Simulation summary

A Si atom (bonded to 4 O at 1.58 to 1.74 Å; 2.3 Å from the defect's centre; 2.4 Å into the amorphous SiO2 from the interface) at interstitial H (charge +1; 1.3 Å into the amorphous SiO2 from the interface) in a stack of SiO2 on Si(110) was studied in r2SCAN ΔSCF on HSE06 geometries (remark: atoms' shifts narrowly missed their lab check; one small model of the interface; the frozen core made Si's shifts 12% too large in test molecules; includes this model's interface dipole), where its silicon 2p core-electron binding energy relative to its average inside the Si with the defect absent equals 4.92 eV.